Calculated properties

According to DFT-r2SCAN, In₄TaMoS₄ (#187) has a width of the hyperbolic energy window of 0.23 eV, a CIELAB chroma C*ab of 12, a lightness index L* of 79, a redness (a*) of 6, a colour coordinate b* of 10 and a minimum ħω_p over polarizations of 1.47 eV.

At the PBEsol, Reuss's bound at 300 K level, Ca₄Rh₆InP₆ (#229) shows a Reuss-averaged bulk modulus at 300 K (PBEsol) of 102.1 GPa.